First-principles data

Ga₅Mg (No. 65) by r²SCAN => ρλ along the worst axis 8.81 ×10⁻¹⁶ Ω m²
TiAs₂Te₆ (No. 12) by r2SCAN+rVV10 => ρλ along the worst axis 52.6 ×10⁻¹⁶ Ω m²